Simulation summary

We ran rev-vdW-DF2 on r²SCAN+rVV10 geometries on one Ne atom in HfO₂ in non-crystalline form (remark: not checked against measurements; a learned potential made the glass; in some cells the gas only turns or shifts at the saddle, or a lower path may be missing) and found that its median permeation activation energy EP (5 cells, maximum along the most favorable pathway through the glass, measured from the free gas) is 3.09 eV.
When the reaction [C2H3O2]* + HfCpCl3 → Cl* + [C2H3O2]Hf(C5H5)Cl2 (HfCpCl3 = trichloro(cyclopentadienyl)hafnium) at a full inhibitor layer of acetic acid (bound by AcOH + OH* → C2H3O2* + H2O; 3.4 per nm²), less one molecule per cell, on amorphous SiO₂ surface with an OH density of 4.1 nm⁻² (A = 1.45 nm², P = 10 Pa) is calculated with transition-state theory on ωB97M-V//r²SCAN+rVV10 (remark: not checked against measurements; an unconfirmed saddle; one patch of a glass that a learned potential made; the slab has a lower form; with estimated vibrations), the log10 of the first-order rate constant for reaction of the adsorbed species, in s⁻¹, at 250 °C is 3.5.
We ran DFT-HSE06 on a Sn substitutional on Te in α-GeTe (remark: spin-orbit coupling matters here, and is left out; may be too deep; a charge may not be stable; this method missed its lab check) and found that its (0/−) thermodynamic transition level above the valence band edge is 0.02 eV, its (0/−) thermodynamic transition level below the conduction band edge is 0.71 eV, its (−/2−) thermodynamic transition level above the valence band edge is 0.02 eV and its (−/2−) thermodynamic transition level below the conduction band edge is 0.71 eV.
We ran r²SCAN+rVV10 on one H2O molecule in amorphous H₁₂Si₁₀₈ (a-Si:H, 10 at.% H) (at rest in the deepest energy well of a single cell, centered 2.31 Å from the closest atom of the undisturbed matrix, with a closest H–H contact of 1.94 Å) (remark: a learned potential made the glass; for the intact gas, which may also react with the glass) and found that its q_Bader(molecule) is -0.03 e, its longest intramolecular bond length is 0.970 angstrom, its max. glass-atom displacement is 0.19 angstrom and its energy cost of deforming the glass is 0.04 eV.
We ran harmonic transition-state theory on RPBE//rev-vdW-DF2 on the reaction CHNH2* → NH2* + CH* on Si/Ti-terminated C54-TiSi2(131) (axes a < b < c) and found that its log10 of the rate constant of the forward reaction in s⁻¹ at 200 °C is 6.5, its log10 of the rate constant of the forward reaction in s⁻¹ at 300 °C is 7.7, its log10 of the rate constant of the forward reaction in s⁻¹ at 400 °C is 8.6 and its log10 kb (s⁻¹ per site, unit coverages) at 300 °C is 1.3.
When the first transition state in the aqueous oxidation of the Si-Si bond of SiH(SiH3)2-SiH3 (a cluster model of silicon) by H2O2 with HF (3 further explicit waters, etchant at 1 mol/L, its parts already together, multistep oxidation; at this point: Si-O forms and 4 H transfers) is calculated with B3LYP-D4/C-PCM, the silicon–silicon separation along the bond to the leaving group is 2.351 angstrom and the modulus of the imaginary frequency ωi is 184 cm-1.
When the reaction Ru(tmm)* → Ru* + tmm* on Ru(0001) (tmm: trimethylenemethane) is calculated with harmonic transition-state theory on RPBE//rev-vdW-DF2, the log10 of the rate constant of the forward reaction in s⁻¹ at 200 °C is 7.7, the log10 of the rate constant of the forward reaction in s⁻¹ at 300 °C is 8.6, the log10 of the rate constant of the forward reaction in s⁻¹ at 400 °C is 9.2 and the log10 kb (s⁻¹ per site, unit coverages) at 300 °C is 5.5.
We ran a collision-limit estimate on PBE0-D3(BJ) on the gas-phase reaction NbCl5(AsH3) → NbCl5 + AsH3 (remark: not checked against measurements) and found that its upper bound on log10(k∞/s⁻¹) at 200 °C is 12.6.
When the reaction N-H* + HfI4 → N-HfI3* + HI at a full inhibitor layer of acetylacetone (enol) (bound by Hacac + NH2* → C5H7O2* + NH3; 3.4 per nm²), less one molecule per cell, on amorphous Si₃N₄ surface with 4.3 NH₂ nm⁻² and 4.3 NH nm⁻² (1.16 nm² periodic slab model) is calculated with HSE06-D3(BJ)//r²SCAN+rVV10 (remark: not checked against measurements; its edge-sharing tetrahedra may be unusually reactive; one patch of a glass that a learned potential made; the slab has a lower form), the energy of the separated products relative to the separated reactants is -0.06 eV.
When wurtzite Al0.67Sc0.33N with Ga on 8.33% of the cation sites (stress-free, one quasi-random Al28Sc16Ga4N48 cell, single domain) is calculated with r²SCAN+rVV10, the electronic (clamped-ion) part of the piezoelectric coefficient e33 is -0.55 C/m², the ion-relaxation contribution to e33 is 3.01 C/m² and the unrelaxed-ion elastic constant C33 is 363 GPa.
We ran r²SCAN+rVV10 on single Y atom on a freestanding h-BN sheet, one layer thick, with one N atom removed (remark: not checked against measurements; a lower path may be missing; assumes that the spin changes freely) and found that its penetration barrier from above, relative to the landing site is 3.41 eV and its through-sheet diffusion barrier from below, starting at the landing site is 3.41 eV.
When the mean line of the regular Hf atoms inside the amorphous HfO2 in a stack of amorphous HfO₂ on an amorphous SiO₂ substrate (structural model 2) is calculated with r²SCAN ΔSCF on HSE06 geometries (remark: one small model of the interface), the solid-minus-gas difference in hafnium 4f binding energy, taken from the top of the valence band of amorphous HfO₂ for the solid and from the vacuum level for HfF₄ gas is -10.77 eV.
We ran PBE0-D3(BJ)/SMD//B3LYP-D4 with 12 explicit outer waters on the formation of [Fe(NO₃)₂(H₂O)₄]⁺ from [Fe(NO₃)(H₂O)₅]²⁺ and NO₃⁻ with release of H₂O in aqueous solution (ligand, in any protonation state: nitrate) (remark: the same calculation in ωB97M-V/SMD missed its lab check; the method's mean absolute error on like measurements is 2.2 log units) and found that its log stability constant (log₁₀ K) at 25 °C is -1.9.
When the reaction NH3* + F* → NH2* + HF* on Ir(211) is calculated with harmonic transition-state theory on rev-vdW-DF2 (remark: this method missed its lab check on barriers; a lower minimum lies just before the saddle), the log10 of the forward rate constant in site⁻¹ s⁻¹ at 200 °C and unit coverages is 5.0, the log10 of the forward rate constant in site⁻¹ s⁻¹ at 300 °C and unit coverages is 6.4 and the log10 of the forward rate constant in site⁻¹ s⁻¹ at 400 °C and unit coverages is 7.3.
When the O-site Cl dopant in amorphous InGaZnO (In/Ga/Zn = 1/3/2) (fourfold-coordinated O site, originally 1.79 Å from Ga, 1.94 and 2.10 Å from two Zn, 2.41 Å from In) is calculated with DD-PBE0 (remark: a learned potential made the glass; not checked against measurements; one site in one model; the ion has left its site, so it's more like an interstitial near a neutral vacancy), the (+/−) thermodynamic transition level below the conduction band edge is 0.71 eV.
We ran PBE0-D3(BJ)//ωB97X-D3(BJ) on the gas-phase dissociative electron attachment e⁻ + CuCl(PF3) → Cu(PF3) + Cl⁻ (remark: not checked against measurements) and found that its thermochemical reaction threshold ΔE(0 K) is 1.38 eV.
When W on Mo's site next to a vacancy of Mo in Mo (Im-3m) (in the lowest form on its migration path) is calculated with DFT-r2SCAN (remark: a rival form or path lies close; the same calculation in PBEsol missed its lab check), the algebraically smallest eigenvalue of Pij, the elastic dipole tensor (positive if the crystal expands) is -9.0 eV, the second-largest principal component of the elastic dipole tensor (positive if the defect expands the lattice) is -9.0 eV and the P1 (elastic dipole principal values ordered P1 ≥ P2 ≥ P3, positive for dilatation of the crystal) is -8.9 eV.
When calcium-doped Hf₀.₅Zr₀.₅O₂, monoclinic P21/c polymorph, 3.12% cation-site substitution, 1.56% of O sites vacant as compensation (no applied stress, one SQS realization with cell contents Zr₁₆Hf₁₅CaO₆₃) is calculated with r²SCAN+rVV10 (remark: not checked against measurements), the shortest edge length of the pseudo-cubic unit cell is 5.123 angstrom, the intermediate-length cell edge in the pseudocubic setting is 5.209 angstrom and the longest edge of the pseudocubic cell is 5.292 angstrom.
When gaseous SiMe2F2 (name: difluorodimethylsilane) is calculated with binary-encounter-Bethe (BEB) theory on Hartree-Fock orbitals with an ωB97M-V threshold (remark: not checked against measurements), the peak electron-impact total ionization cross section (TICS) is 9.64 Å² and the electron impact energy at maximum σ_ion is 88 eV.
We ran HSE06 on r²SCAN geometries on an O atom (bonded to 2 In and 2 Ga; 3.94 Å from the defect) at interstitial H (charge -1; as H on metal; nearest metals Ga at 1.6 Å, Ga at 2.4 Å, In at 2.4 Å, Zn at 2.5 Å and Zn at 3.2 Å) in amorphous InGaZnO_x (In/Ga/Zn molar ratio 1/1/2) (remark: such values missed their lab check; a learned potential made the glass; usually not the lowest form at this charge) and found that its ¹⁷O quadrupole coupling constant (C_Q) is 1.63 MHz.
When an isolated Ru adatom on Cu(111) covered with 0.25 ML of S is calculated with transition-state theory on PBEsol (remark: not checked against measurements; a lower route may have been missed; functionals disagree on its spin; the added element's arrangement is assumed; the prefactor is assumed, and may be tenfold off), the site-to-site jump frequency per path along the easiest direction at 25 °C is 0.0043 s⁻¹, the site-to-site jump frequency per path along the easiest direction at 100 °C is 6.0 s⁻¹, the site-to-site jump frequency per path along the easiest direction at 250 °C is 25000 s⁻¹ and the site-to-site jump frequency per path along the easiest direction at 400 °C is 2.7e+06 s⁻¹.
When Zr impurity replacing Hf at the 180° DW on (010) in the polar o-phase (Pca2_1) of Hf₀.₅Zr₀.₅O₂ (cations ordered in alternating (001) layers, Pbca-type wall reversing the tetragonal pattern but keeping polar-layer registry, q = 0 defect on the (0, 0, 0) site of the paraelectric parent cell, one per 53 Å² of wall) is calculated with r²SCAN on r²SCAN+rVV10 geometries (remark: not checked against measurements), the binding energy between defect and domain wall, Eb > 0 for attraction is 0.002 eV and the magnitude of ΔE between the domains on either side of the wall is 0.000 eV.
We ran DFT-PBEsol on polar orthorhombic (Pca21) Hf0.5Zr0.5O2 with S on 6.25% of the anion sites (stress-free, one Hf₁₆Zr₁₆O₆₀S₄ SQS, monodomain, 1 = long axis, 3 = polarization direction with fluorite as the nonpolar reference) (remark: not checked against measurements) and found that its C11 is 371 GPa, its C22 is 345 GPa, its C33 is 305 GPa, its C23 is 123 GPa, its C13 is 114 GPa and its C12 is 157 GPa.
When Si–Ge bond cleavage in SiH₂(OH)-GeH₃ (a cluster model of SiGe) by OH⁻ in aqueous solution (explicit solvation by 3 further H2O, 1 mol dm⁻³ etchant, by an associative mechanism) is calculated with r²SCAN-D4/SMD//B3LYP-D4 (remark: this method missed its lab check; the change with temperature is unreliable; ωB97M-V's barriers for Ge and SiGe are far above those from measured etch rates), the log10 of the Eyring rate constant per bond (s⁻¹) at 80 °C and 1 M etchant is 4.0.
When Ti(CH₃)Cl adsorbed on the (110) facet of Al₃Ti with Al as the terminating layer is calculated with RPBE//rev-vdW-DF2 (remark: the same calculation in rev-vdW-DF2 missed its lab check), the formation energy relative to Ti(s), CH₄(g), HCl(g) and H₂(g) is -0.97 eV.
We ran rev-vdW-DF2//r²SCAN+rVV10 on CoCp(CO)2 adsorbed on bare Si(100), with buckled dimers (p(2×2)) (molecularly adsorbed at 0.85 per nm²) (remark: the same calculation in r2SCAN+rVV10 missed its lab check; partly dissociated, with a bond stretched by over 18%) and found that its E_ads (negative for stable adsorption) is -1.88 eV.
We ran DFT-r2SCAN on a Pt substitutional on Hf in HfZrO₄ (hafnium zirconium oxide) (No. 7) (net magnetization 0 μB (q = 0), 1 μB (q = -1)) (remark: such values missed their lab check) and found that its energy released on relaxing charge state 0 from the equilibrium geometry of charge state -1 to its own is 1.38 eV, its electron–phonon coupling strength (Huang–Rhys factor) in charge state 0, from the geometry of charge state -1 is 37, its effective phonon energy ħΩ in charge state 0, along the 0/-1 configuration coordinate is 33 meV, its energy released on relaxing charge state -1 from the equilibrium geometry of charge state 0 to its own is 1.63 eV, its electron–phonon coupling strength (Huang–Rhys factor) in charge state -1, from the geometry of charge state 0 is 55 and its effective phonon energy ħΩ in charge state -1, along the 0/-1 configuration coordinate is 26 meV.
When SiH2Cl2 adsorbed on Ni/Si-terminated NiSi(111) precovered with 0.6 iPr-dad per nm² (1.54 nm² cell, iPr-dad: 1,4-diisopropyl-1,4-diazabutadiene) is calculated with r²SCAN+rVV10//rev-vdW-DF2 (remark: the same calculation in rev-vdW-DF2 missed its lab check on clean surfaces; the clean surface's cell may differ in width), the change in adsorption energy relative to the clean surface (positive = weaker binding) is -0.05 eV.
We ran r²SCAN-D4//ωB97X-D3(BJ) on the gas-phase dissociation SrCp2 → SrCp + Cp (remark: not checked against measurements) and found that its D_0 is 3.69 eV.
We ran transition-state theory on rev-vdW-DF2//r²SCAN+rVV10 on the reaction MoF6 → MoF5* + F* at a full inhibitor layer of trimethoxy(propyl)silane (bound by Si(nPr)(OMe)3 → SiC5H13O2* + CH2O* + ½ H2; 2.0 per nm²), less one molecule per cell, on clean W(110) surface (A = 1.48 nm², P = 10 Pa) (remark: not checked against measurements; from a constrained structure, not a true saddle; other bonds change too; the reference layer relaxed to a lower form; with estimated vibrations) and found that its log10(net TOF / s⁻¹) at 250 °C, without competing reactions is 4.2, its log10(net TOF / s⁻¹) at 400 °C, without competing reactions is 4.1 and its log10(net TOF / s⁻¹) at 550 °C, without competing reactions is 4.1.
When an O atom (bonded to 3 Ga; 3.68 Å from the defect) at an O vacancy holding one H (charge +1; as H on metal; the missing O was bonded to 2 Ga and 2 Zn; nearest metals Ga at 1.9 Å, Zn at 2.0 Å, Zn at 2.3 Å, Ga at 2.4 Å and Ga at 3.2 Å) in amorphous Ga-Zn oxide (Ga:Zn = 5:1) is calculated with LAK on r²SCAN geometries (remark: such values missed their lab check; a learned potential made the glass), the ¹⁷O quadrupole coupling constant (C_Q) is 5.53 MHz.
We ran r²SCAN+rVV10 on Pca2₁ ZrO₂ with 3.12% Ni on cation sites, compensated by vacancies on 1.56% of O sites (no applied stress, one SQS realization with cell contents Zr₃₁NiO₆₃) and found that its average Born effective charge of Ni is 2.14 e, its average Born effective charge of Zr is 5.35 e and its average Born effective charge of O is -2.67 e.